Calculated properties

TlLaF<sub>4</sub> (Pnma, No. 62), temperature: 900, bands: hse06, carriers: electrons, doping: 19
functional: phonons at Γ and the response to a field (r²SCAN+rVV10)
relative permittivity ε<sub>r</sub> (static, AMSET input): 14.9
effective polar optical phonon energy ħω_po: 35 meV

Ba<sub>3</sub>Sc<sub>2</sub>O<sub>5</sub>Br<sub>2</sub> (I4/mmm, No. 139)
functional: an optimally tuned hybrid (PBE-based)
tuned short-range exact-exchange mixing parameter: 24.0 %
spread of the Wannier function used for tuning: 1.63 Å²

Pb<sub>2</sub>La<sub>4</sub>Cl<sub>3</sub> (P-3m1, No. 164)
functional: isotropic Eliashberg theory in PBEsol
T<sub>c</sub> (isotropic Migdal–Eliashberg): 0.2 K

Mg<sub>2</sub>AlCr<sub>3</sub>S<sub>8</sub> (R-3m, No. 166)
functional: DFT-r2SCAN
remark: without scattering by spins
r2SCAN-BTE κ<sub>l</sub> ∥ a at room temperature: 18.68 W/m-K
lattice contribution to the thermal conductivity along b at room temperature (Boltzmann transport, r2SCAN meta-GGA): 18.68 W/m-K
c-axis lattice thermal conductivity at room temperature from the Boltzmann transport equation with r2SCAN: 16.89 W/m-K
direction-averaged phonon thermal conductivity of the isotopically pure crystal at room temperature from the Boltzmann transport equation with r2SCAN: 18.37 W/m-K
phonon thermal conductivity κ<sub>ph</sub> in the direction where it is highest, from the Boltzmann equation with r2SCAN at room temperature: 18.68 W/m-K

sulvanite Cu<sub>3</sub>VS<sub>4</sub> (P-43m, No. 215)
functional: DFT-r2SCAN
ion-clamped dielectric constant (r²SCAN): 6.84

Nb<sub>2</sub>WSi<sub>2</sub> (P4/mbm, No. 127)
functional: DFT-r2SCAN
shear modulus μ: 134 GPa
modulus of elasticity: 336 GPa

TiVN2 (R-3m)
functional: DFT-PBEsol
shear modulus μ: 198 GPa
modulus of elasticity: 493 GPa

Sc<sub>2</sub>Si (201) (Pnma, No. 62)
functional: r²SCAN+rVV10
work function φ: 3.28 eV

La<sub>2</sub>SiO<sub>2</sub> (I4/mmm, No. 139)
functional: r²SCAN+rVV10
shear modulus μ: 32 GPa
modulus of elasticity: 81 GPa

Sr<sub>4</sub>Cu<sub>3</sub>Mn<sub>2</sub>O<sub>4</sub>S<sub>4</sub> (Ibam, No. 72)
functional: PBEsol+DMFT at 600 K, paramagnetic, with an assumed rate for phonons
dc resistivity ρ at T = 600 K (DMFT): 1944 micro-ohm cm
DFT+DMFT thermopower S(600 K): -4.7 uV/K

AgMg<sub>2</sub>GaTe<sub>4</sub> (I-42m, No. 121)
functional: r²SCAN+rVV10, without spin-orbit coupling, over all directions
average electron effective mass: 0.24 mₑ

Y<sub>6</sub>IrS<sub>5</sub> (C2/m, No. 12)
functional: DFT-r2SCAN
ρ<sub>ph</sub>(300 K) along the best-conducting direction (r2SCAN): 104.70 micro-ohm cm

Sr<sub>2</sub>Cu<sub>2</sub>ZrSe<sub>5</sub> (C2/m, No. 12)
functional: DFT-r2SCAN
V/N: 23.5 A^3/atom

hexagonal nickel nitride
functional: DFT-r2SCAN
line resistivity at 8 nm linewidth and 300 K (square cross-section, r2SCAN with any spin-orbit coupling correction): 24.0 micro-ohm cm
Drude relaxation time at room temperature (r2SCAN, with any spin-orbit correction): 18.6 fs
r2SCAN Ziman electron-phonon resistivity at 77 K, SOC-corrected where applicable: 3.72 micro-ohm cm
Drude plasma frequency from r2SCAN, SOC-corrected where applicable: 3.03 eV
temperature coefficient of resistivity (TCR) due to electron-phonon scattering at room temperature: 0.393 % per K
resistivity along the most resistive direction divided by that along the least resistive (r²SCAN, any spin-orbit correction included): 2.51

Gd2ZnTiO6 (P21/c)
functional: r²SCAN+U
largest local moment: 6.85 Bohr magnetons
net magnetization: 0.00 T
energetic preference for ferromagnetism over the lowest-lying alternative ordering: -2 meV per magnetic atom

Sc<sub>6</sub>SbSe<sub>4</sub> (Cmcm, No. 63)
functional: DFT-r2SCAN
remark: the magnetic order is undecided
largest local moment: 0.09 Bohr magnetons
net magnetization: 0.03 T
absolute spin polarisation at the Fermi level: 6 %
energetic preference for ferromagnetism over the lowest-lying alternative ordering: 1 meV per magnetic atom

SnW2O8 (C2/c)
functional: r²SCAN+rVV10
crystallographic density D<sub>x</sub>: 7.43 g cm⁻³
E<sub>hull</sub> (compound itself excluded from the hull): 115 meV atom⁻¹
cohesive energy (E<sub>coh</sub>): 6.03 eV per atom

LaSnSbO₆ (P312, no. 149)
functional: DFT-HSE06
V/N: 14.2 A^3/atom

Ni<sub>4</sub>AlGe<sub>3</sub> (Cm, No. 8)
functional: G0W0 from r²SCAN
hot-electron lifetime at 2 eV (G0W0): 9.1 fs
electron inelastic mean free path λ at 2 eV in the G0W0 approximation: 5.8 nm
electron inelastic mean free path λ at 5 eV in the G0W0 approximation: 1.8 nm
inelastic lifetime τ of 2 eV holes in the G0W0 approximation: 4.5 fs
hot-hole inelastic mean free path λ<sub>h</sub> at 2 eV from one-shot GW: 0.5 nm

Sc2SnSb (Cmcm), (111) surface
functional: DFT-r2SCAN
work function φ: 4.20 eV

La<sub>4</sub>N<sub>3</sub>F (Cmmm, No. 65)
functional: DFT-r2SCAN
computed energy gap: 0.00 eV

In<sub>5</sub>Se<sub>8</sub> (F-43m, No. 216)
functional: DFT-r2SCAN
remark: the magnetic order is undecided
magnetic moment: 0.06 μ_B/atom

ordered MgTe<sub>0.75</sub>Se<sub>0.25</sub> (114) (P-4m2, No. 115)
functional: r²SCAN+rVV10
specific surface energy: 0.49 J/m²

BaSr<sub>2</sub>Y<sub>6</sub>O<sub>12</sub> (P-6, No. 174)
functional: DFT-HSE06
computed energy gap: 4.43 eV

Cu<sub>2</sub>SiTe<sub>3</sub> (Cc, No. 9), temperature: 300, mass of: Te, mass: 32.0
functional: Boltzmann equation in r²SCAN, with Te's mass set to 32
directionally averaged κ<sub>L</sub> at room temperature from the r2SCAN phonon BTE with one element's mass altered: 6.37 W/m-K
largest principal value of the r2SCAN BTE lattice thermal conductivity tensor at room temperature with the mass of one element artificially altered: 6.68 W/m-K
lattice thermal conductivity along the least conductive direction at room temperature (BTE, r2SCAN, one element's atomic mass modified): 6.17 W/m-K
κ<sub>L</sub>,max/κ<sub>L</sub>,min at room temperature (r²SCAN, BTE, mass of one element modified): 1.08
isotopically pure average lattice thermal conductivity at room temperature (r2SCAN, BTE, one element's mass changed): 6.41 W/m-K
mean relative phonon linewidth at room temperature (BTE, r2SCAN, one element's mass changed): 2.30 %

MnCo<sub>2</sub>Al<sub>4</sub> (R-3m, No. 166)
functional: Meep, on r²SCAN
polarization extinction ratio (PER) of the wire grid at 193 nm: 20.8 dB
transmission of the wire grid at 193 nm: 33 %

NpBi3 (Pm-3m)
functional: DFT-r2SCAN
V/N: 30.3 A^3/atom

BaHf(BO<sub>3</sub>)<sub>2</sub> (R-3c, No. 167)
functional: DFT-r2SCAN
shear modulus μ: 38 GPa
modulus of elasticity: 101 GPa

Cd<sub>3</sub>MnTe<sub>4</sub> (I-42m, No. 121)
functional: PBEsol+U, on the structure from r²SCAN, of the electrons alone, at long wavelengths
RI: 2.874
Δn: 0.003

BaCuScS3 (Cmcm)
functional: DFT-r2SCAN
magnetic moment: 0.00 μ_B/atom

Hf<sub>5</sub>Sn<sub>4</sub> (P6<sub>3</sub>/mcm, No. 193)
functional: r²SCAN+rVV10, for the best-conducting or the mean polarisation
remark: above a zero of ε1 at 1.38 eV that is too damped to count
first plasmon energy E<sub>p</sub> (best-conducting or mean polarisation): 16.62 eV

CrV(P<sub>2</sub>O<sub>7</sub>)<sub>2</sub> (P1, No. 1)
functional: r²SCAN+U
bulk elastic modulus: 72 GPa